Simulation summary

| Formula | Symmetry | System | Theory | Remark | Result |
|---|---|---|---|---|---|
| the reaction O3* → O2* + O* on Rh(111) precovered with 4.0 Cl per nm² | - | 1.01 nm² cell | r2SCAN+rVV10//rev-vdW-DF2 | the same calculation in rev-vdW-DF2 missed its lab check on clean surfaces' barriers; a stray imaginary mode, so a lower structure may lie near; any barrier to entering the layer is left out; no saddle was found on the path; the slab's lower magnetic state isn't used | E_max(proposed path) − E(gas-phase reactant) -2.75 eV |
| reconstructed amorphous SiO2 with free OH, plus 5.5 HF per nm² | - | recoil ejection of SiF2(OH) from the surface, kick along the outward normal to the group SiF2(OH) as a whole, which has 1 Si-O bond to the surface and whose Si lies 1.40 Å below the highest atom, 1.45 nm² cell at 0 K, one trajectory after a recoil of 14.24 eV | r2SCAN molecular dynamics | a learned potential made the glass | restoring force on SiF2(OH) at 10.3 fs 5.21 eV/Å; restoring force on SiF2(OH) at 19.3 fs 5.62 eV/Å; restoring force on SiF2(OH) at 31.3 fs 5.66 eV/Å; restoring force on SiF2(OH) at 44.8 fs 5.10 eV/Å; restoring force on SiF2(OH) at 62.8 fs 3.43 eV/Å; restoring force on SiF2(OH) at 91.3 fs 1.44 eV/Å |
| bare, distorted (100) surface of cubic TaN | - | C atom (bonded to 3 H and Pt, and to Ta of the surface) of intact adsorbed Pt(MeCp)Me3, coverage 0.65 per nm² | r2SCAN ΔSCF on r2SCAN+rVV10 geometries | not checked against measurements; the thin slab distorts; the surface is metastable, as it has a lower form; partly dissociated, with a bond stretched by over 18%; the slab is probably too thin, so it may be 0.4 eV off | C 1s binding energy plus the adsorbate-free surface's work function, minus the 1s binding energy of C bonded to 3 H and Pt in gas-phase Pt(MeCp)Me3 -1.94 eV; initial-state part of the C 1s shift (relative to C bonded to 3 H and Pt in gaseous Pt(MeCp)Me3, after adding the adsorbate-free surface's work function) 0.05 eV; final-state (screening) part of the C 1s shift (relative to C bonded to 3 H and Pt in gaseous Pt(MeCp)Me3, after adding the adsorbate-free surface's work function) -1.99 eV |
| amorphous In-Ga-Zn oxide (In:Ga:Zn = 1:3:6) | - | Ga atom (bonded to 4 O; 3.86 Å from the defect) at an O vacancy holding one H (charge +1; as H on metal; the missing O was bonded to 4 Zn; nearest metals Zn at 2.0 Å, Zn at 2.0 Å, Zn at 2.9 Å, Zn at 2.9 Å and Zn at 3.3 Å) | HSE06 on r2SCAN geometries | such values missed their lab check; a learned potential made the glass | ⁷¹Ga quadrupolar coupling constant C_Q -16.1 MHz |
| a Si dangling bond (backed by three N) with added SH near the interface of Si3N4 on the polar faces of GaN | - | 1.0 Å into the amorphous Si3N4 from interface 2, the N face, (000-1), of GaN against Si3N4 | HISS | one site in one model; a metastable level in HSE06; a lower structure may be missing; the passivant also bonds to other atoms; a nearby site is lower; a lower state of another sort isn't counted; the same calculation in HSE06 missed its lab check | thermodynamic charge-state transition energy (+1/0) from the valence band top of GaN 1.01 eV |
| h-BN | P63/mmc | C on B's site next to N on B's site, at the measured lattice, charge 0, spin 1/2, about C1 symmetry, nucleus: N with 1 C at 1.28 Å and 1 B at 1.44 Å, 2.21 Å from the atom with the most spin | r2SCAN on HSE06 geometries | in a test radical the isotropic part was over 25% off the all-electron value | isotropic part of the nitrogen-14 hyperfine tensor 35.8 MHz; ¹⁴N anisotropic hyperfine constant b (A∥ = a + 2b) 4.01 MHz |
| gaseous Mo(CO)5(thf) | - | name: pentacarbonyl(tetrahydrofuran)molybdenum | binary-encounter-Bethe (BEB) theory on Hartree-Fock orbitals with an ωB97M-V threshold | not checked against measurements | peak electron-impact TICS 28.9 Å²; E(σ_max) for electron-impact ionization 87 eV |
| a-InGaO (In:Ga = 1:2) | - | O atom (bonded to 3 In; 3.09 Å from the defect) at an O vacancy holding two H (charge +2; as one H on metal and a hydroxyl; the missing O was bonded to 1 In and 2 Ga; nearest metals Ga at 1.9 Å, In at 2.2 Å, Ga at 2.5 Å, Ga at 2.8 Å and Ga at 3.6 Å) | r²SCAN | not checked against measurements; a learned potential made the glass; without the cell's charged background, about 0.2 eV higher per unit of positive charge; with the core hole its sign may differ | initial-state contribution to the O 1s binding energy shift from the average over O atoms in the defect-free film -0.36 eV; initial-state chemical shift of the O 1s XPS binding energy from the same atom's defect-free value 0.05 eV |
| amorphous In-Ga-Zn oxide (In:Ga:Zn = 1:1:2) | - | Zn atom (bonded to 5 O at 1.97 to 2.18 Å), defect-free, quenched sample 7 | LAK on r2SCAN geometries | such values missed their lab check; a learned potential made the glass | C_Q(⁶⁷Zn) 19.1 MHz |
| initially bare ZrN(100), after replacing 9.5 N per nm² by O | - | removal of one surface atom as Zr(g), 0.84 nm² cell | rev-vdW-DF2//r2SCAN+rVV10 | not checked against measurements; an upper bound | E_rem, lowest value among the sites found, any ligands sourced from the surface 7.06 eV |
| pristine cobalt (0001) substrate | - | C atom (bonded to H and 2 C, and to Co of the surface; one of 2 alike) of intact adsorbed RuCp2, coverage 1.19 per nm² | r2SCAN ΔSCF on r2SCAN+rVV10 geometries | its lab check passed, but had no case like this; partly dissociated, with a bond stretched by over 18%; at best metastable, as a reacted form is lower | C 1s core-level binding energy (CLBE, Fermi-level reference, aligned to one measured peak) 283.84 eV |
| a-GaZnO (Ga:Zn = 5:1) | - | Ga atom (with a share of the trapped electrons; neighbours O at 1.91, 1.92 and 1.98 Å; nearest metal Ga at 2.60 Å; 1.38 Å from the defect) at an O vacancy (charge 0; the missing O was bonded to 3 Ga; nearest metals Ga at 1.4 Å, Ga at 1.6 Å, Ga at 2.0 Å, Ga at 2.8 Å and Zn at 3.1 Å) | LAK ΔSCF on r2SCAN geometries | not checked against measurements; a learned potential made the glass | core-electron binding energy shift ΔCEBE of Ga 2p from the Ga mean in the defect-free film -0.57 eV |
| HZO (HfZrO4) | #7 | La(Zr)-W(Hf) complex, polar orthorhombic phase, Hf and Zr in alternate (001) planes, charge +1, atom: O with 1 W at 1.88 Å, 1 Zr at 2.19 Å and 1 La at 2.28 Å, 1.9 Å from the defect | r²SCAN | - | O Bader charge q (ground state) -1.18 e; Bader charge difference Δq of O (defective minus pristine crystal) 0.14 e |
| monoclinic gallium(III) oxide | - | C(O)-Fe(Ga) complex, charge +1, spin 2, on the Ga site with 6 O at a mean 2.00 Å and the O site with 3 Ga at a mean 1.87 Å, about Cs symmetry, nucleus: Ga with 4 O at 1.83 to 1.86 Å, 3.35 Å from the atom with the most spin, mean of 2 alike | DD-PBE0 on HSE06 geometries | may be spin-contaminated | ⁶⁹Ga quadrupolar coupling constant CQ 16.9 MHz; Voronoi spin population of the atom 0.006 electrons |
| monoclinic hafnia | #14 | N(O)-N(O) complex, on the O site with 4 Hf neighbours at a mean 2.20 Å and the O site with 4 Hf neighbours at a mean 2.20 Å, net spin 1 μB at charge -1 and 0 μB at charge -2, in a metastable form at charge -2 | HISS | one charge is never the lowest (negative U); the pair isn't bound at some charges; such barriers missed their lab check, and real ones can be far lower | height of the crossing point above the initial-state minimum in the configuration coordinate diagram, electron capture at q = -1 1.35 eV; electron capture barrier from Marcus theory (initial charge state -1) 1.69 eV |
| amorphous In-Ga-Zn-O (In:Ga:Zn = 1:4:1) | - | Zn atom (bonded to 5 O; 3.55 Å from the defect) at interstitial H (charge +1; as a hydroxyl; nearest metals Ga at 2.3 Å, Zn at 2.4 Å, Zn at 2.4 Å, Ga at 2.7 Å and Ga at 3.0 Å) | LAK on r2SCAN geometries | such values missed their lab check; a learned potential made the glass; the sign means little, as η is near 1 | C_Q(⁶⁷Zn) -27.4 MHz |
| ZrO2 in the antipolar Pbca structure, dual-substituted on the cation sublattice with 3.12% Ge and 3.12% Ti | - | stress-free, one quasi-random Zr30GeTiO64 cell | GGA-PBEsol | not checked against measurements | ΔE relative to the polar Pca2_1 phase 0.9 meV per formula unit |
| bare hexagonal La2O3(0001) | - | ordered monolayer of the amine C8H19N (R-NH2 → RNH2*, R = octyl), 3.74 molecules per nm², 2 per cell | rev-vdW-DF2 | - | number of gauche torsions along the tails, Ng 0 per cell; average number of bonds anchoring the adsorbate to the surface 1 per molecule; mean N_ads–La_surf bond length 2.74 Å |
| gas-phase conversion of Mo(CH3O)2Cl3 to Mo(CH3O)3Cl2 via protonolysis by CH3OH with release of HCl | - | - | transition-state theory with Eckart tunneling on r2SCAN-D4//ωB97X-D3(BJ) | the same calculation in ωB97M-V missed its lab check on rates; overstated, as the saddle lies below the reactants | log10 of the high-pressure-limit rate constant (cm³ molecule⁻¹ s⁻¹) at 100 °C -12.1; log10 of the high-pressure-limit rate constant (cm³ molecule⁻¹ s⁻¹) at 200 °C -12.7; log10 of the high-pressure-limit rate constant (cm³ molecule⁻¹ s⁻¹) at 300 °C -13.0; log10 of the high-pressure-limit rate constant (cm³ molecule⁻¹ s⁻¹) at 400 °C -13.2 |
| O at an interstitial site in amorphous In-Ga-Zn oxide (In:Ga:Zn = 2:3:1 at. ratio) | - | at a site where it rests at charge 0 as a peroxide ion, with O bonded to Ga at 1.97 Å, In at 2.33 Å, In at 2.57 Å, and O bonded to In at 2.28 Å, In at 2.43 Å | HSE | a learned potential made the glass; not checked against measurements, and a related check on crystals missed; a single hole may be bound too weakly; one site in one model | trap depth Ec − Et (−1/0) 0.88 eV; trap depth Ec − Et (−2/−1) 1.51 eV; trap level Et − Ev (−1/0) 1.96 eV; trap level Et − Ev (−2/−1) 1.32 eV |
| wurtzite aluminum nitride | #186 | Li(Al)-Mg(Al) complex, charge 0, spin 3/2, about Cs symmetry, nucleus: Al with 4 N at 1.87 to 1.89 Å, 3.74 Å from the atom with the most spin, mean of 2 alike | PBEsol on HSE06 geometries | the isotropic part lacks core polarization | isotropic hyperfine parameter a for ²⁷Al -6.73 MHz; b(²⁷Al) = (A∥ − A_iso)/2 0.31 MHz |
| a-GaZnO (Ga:Zn = 2:1) | - | Ga atom (bonded to 5 O; 3.54 Å from the defect) at interstitial H (charge -1; as H on metal; nearest metals Zn at 1.7 Å, Ga at 1.7 Å, Ga at 2.8 Å, Ga at 3.0 Å and Ga at 3.4 Å) | LAK on r2SCAN geometries | such values missed their lab check; a learned potential made the glass; usually not the lowest form at this charge | ⁷¹Ga quadrupolar coupling constant C_Q -20.2 MHz |
| reaction Sc(N(CH3)2)3* → Sc(N(CH3)2)2* + N(CH3)2* on Al/Sc-terminated Al3Sc(111) precovered with 3.4 CH3CH(CH2)CH3 per nm² | - | 2.03 nm² cell | harmonic transition-state theory on optB88-vdW//rev-vdW-DF2 | the same calculation in rev-vdW-DF2 missed its lab check on clean surfaces' barriers; the saddle has no imaginary mode on a rigid slab; may be too fast, as any rise to the separated fragments isn't counted | log10 k_fwd (s⁻¹) at 200 °C -6.6; log10 k_fwd (s⁻¹) at 300 °C -3.9; log10 k_fwd (s⁻¹) at 400 °C -2.0; log10 of the reactive sticking coefficient at 300 °C, neglecting site blocking by the layer -12.4 |
| rhombohedral LaAlO3 | R-3c | interstitial As | r2SCAN with HSE06 band edges | a lower state may be missing; the guest may have taken a host atom's site; r2SCAN misplaces the host's 4f levels; an unsure finite-size correction; the host's gap may be too narrow | trap level Et − Ev (+3/+5) 1.60 eV; trap depth Ec − Et (+3/+5) 3.72 eV |